Calculated properties

- La3ScS4 in Cmmm: DFT (PBEsol) density of states within about 0.2 eV of the Fermi energy 0.524 states/eV per atom, Hill-averaged shear modulus GH 41.76 GPa, VRH Young's modulus 108.8 GPa, Poisson's ratio (Voigt–Reuss–Hill average) 0.303, longitudinal wave speed cL in a polycrystal 5.221 km/s, transverse elastic wave velocity in the polycrystal 2.777 km/s
- BaAuSn in Imm2: r2SCAN meta-GGA density of states within about 0.2 eV of the Fermi energy 0.315 states/eV per atom, direction-averaged ωp 2.175 eV, ⟨ρλ⟩ (orientational average) 53.20 10⁻¹⁶ Ω m²
- CdAg6Al in P-6m2: HSE06 hybrid DFT density of states within about 0.2 eV of the Fermi energy 0.275 states/eV per atom
- Mo₅V₃ in P4/mmm: DFT (PBEsol) density of states within about 0.2 eV of the Fermi energy 0.564 states/eV per atom, Hill-averaged shear modulus GH 96.41 GPa, VRH Young's modulus 256.5 GPa, C11 446.8 GPa, C12 152.4 GPa, C13 155.8 GPa
- γ-TiAl in P4/mmm: DFT (PBEsol) density of states within about 0.2 eV of the Fermi energy 0.917 states/eV per atom, mean Fermi velocity ⟨vF⟩ 3.656 10⁵ m/s, Hill-averaged shear modulus GH 71.05 GPa, VRH Young's modulus 178.2 GPa, C11 204.7 GPa, C12 67.14 GPa; vs experiment: TiAl (γ, P4/mmm): shear modulus 75.7 GPa (298 K), Young's modulus 175 GPa
- Al₂ZnSc₃ in P4/mmm, (110)-plane biaxial strain: -3%: rSCAN density of states within about 0.2 eV of the Fermi energy 0.499 states/eV per atom
- GaCo₂Sc₃ in P4/mmm, -3.6% uniaxial strain parallel to [001]: r2SCAN+SOC density of states within about 0.2 eV of the Fermi energy 0.441 states/eV per atom, highest spin moment of any atom 1.316 μB, max. abs. orbital moment on a single atom 0.042 μB
- In₃PtLa in I4mm: r2SCAN meta-GGA density of states within about 0.2 eV of the Fermi energy 0.463 states/eV per atom, direction-averaged ωp 4.743 eV, ab-plane unscreened plasma frequency 4.906 eV, Drude ħω_p (c-axis component) 4.398 eV, ⟨ρλ⟩ (orientational average) 15.30 10⁻¹⁶ Ω m², product of resistivity and electron mean free path in the ab plane 14.15 10⁻¹⁶ Ω m²
- TiHfSe₂Te₂ in Pm, (100)-plane biaxial strain: +0.5%: DFT-LDA density of states within about 0.2 eV of the Fermi energy 0.335 states/eV per atom
- Cu₃Au in Pmm2: SCAN+rVV10 density of states within about 0.2 eV of the Fermi energy 0.290 states/eV per atom, mean Fermi velocity ⟨vF⟩ 8.896 10⁵ m/s
- GaCu₄Sc in Cmmm, fixed YCu₄Ga cell: DFT-LDA density of states within about 0.2 eV of the Fermi energy 0.535 states/eV per atom
- NiCu₃Mo₂ in P6̄m2: DFT (PBEsol) density of states within about 0.2 eV of the Fermi energy 0.785 states/eV per atom, Hill-averaged shear modulus GH 46.21 GPa, VRH Young's modulus 129.0 GPa, C11 283.9 GPa, C12 240.8 GPa, C13 117.7 GPa
- Pt3SSe2Te3 in P3m1, +3% uniaxial strain along [1-100]: MS1 (remark: doubtful) density of states within about 0.2 eV of the Fermi energy 0.307 states/eV per atom
- 4H-silver in P6₃/mmc, -2.4% uniaxial strain parallel to [112̄0]: WC density of states within about 0.2 eV of the Fermi energy 0.279 states/eV per atom, mean Fermi velocity ⟨vF⟩ 13.51 10⁵ m/s
- Zn₂LaBaSi₂ in P3̄m1, (0001)-plane biaxial strain: -2%: HSE06 hybrid DFT density of states within about 0.2 eV of the Fermi energy 0.450 states/eV per atom, E(ε) − E(0) 9.564 meV atom⁻¹, average in-plane stress (tensile positive) -3.217 GPa
- tantalum disulfide in R3̄m: DFT-LDA density of states within about 0.2 eV of the Fermi energy 0.478 states/eV per atom, mean Fermi velocity ⟨vF⟩ 5.419 10⁵ m/s
- AlCu₂V in Fm3̄m: DFT (PBEsol) density of states within about 0.2 eV of the Fermi energy 0.942 states/eV per atom, mean Fermi velocity ⟨vF⟩ 2.156 10⁵ m/s, degree of spin polarisation around EF 64.07 %, Hill-averaged shear modulus GH 51.07 GPa, VRH Young's modulus 138.0 GPa, C11 173.7 GPa
- iron palladium in I4₁/amd, (001)-plane biaxial strain: +1%, cell clamped out of plane: DFT-LDA density of states within about 0.2 eV of the Fermi energy 1.057 states/eV per atom, mean Fermi velocity ⟨vF⟩ 2.836 10⁵ m/s, degree of spin polarisation around EF -72.69 %, highest spin moment of any atom 2.750 μB, E(ε) − E(0) 3.783 meV atom⁻¹, average in-plane stress (tensile positive) 4.495 GPa; vs experiment: unstrained FePd (CuAu (L1_0) type, ordered, P4/mmm): ordered moment 2.9 μB (for Fe, extrapolated to 0 K, neutron diffraction and magnetization)
- CrV₂Nb₃ in Cmmm, (001)-plane biaxial strain: +1.2%: r2SCAN meta-GGA density of states within about 0.2 eV of the Fermi energy 1.389 states/eV per atom, E(ε) − E(0) 3.342 meV atom⁻¹, average in-plane stress (tensile positive) 2.738 GPa
- Pd₂AuLa in R3m: DFT-LDA density of states within about 0.2 eV of the Fermi energy 0.544 states/eV per atom, mean Fermi velocity ⟨vF⟩ 4.366 10⁵ m/s
- TaHfSi₂CGe₃ in Cm: r2SCAN+SOC density of states within about 0.2 eV of the Fermi energy 0.352 states/eV per atom
- half-Heusler PtMgSb: DFT-LDA density of states within about 0.2 eV of the Fermi energy 0.410 states/eV per atom, mean Fermi velocity ⟨vF⟩ 8.104 10⁵ m/s
- Rh₂SrB₂N in I4/mmm, under 5 GPa: DFT-LDA density of states within about 0.2 eV of the Fermi energy 0.254 states/eV per atom
- Co4GeSi in P4/mmm: MS0 density of states within about 0.2 eV of the Fermi energy 0.608 states/eV per atom, degree of spin polarisation around EF -55.61 %, highest spin moment of any atom 0.797 μB